Computed values

According to DD-PBE0 on HSE06 geometries, Ca on Al's site next to interstitial Cu in alpha-Al2O3 (R-3c) (charge -1, spin 1/2, about C3 symmetry, nucleus: O with 3 Al at 1.78 to 1.85 Å and 1 Ca at 2.47 Å, 1.78 Å from the atom with the most spin, mean of 3 alike) (remark: this charge is never the stable one) has a ¹⁷O hyperfine coupling (A_xx + A_yy + A_zz)/3 of -37.1 MHz, a ¹⁷O dipolar hyperfine coupling T (A∥ = a_iso + 2T) of -3.54 MHz, a nuclear quadrupole coupling constant of ¹⁷O of 2.99 MHz and a Voronoi spin population of the atom of 0.023 electrons.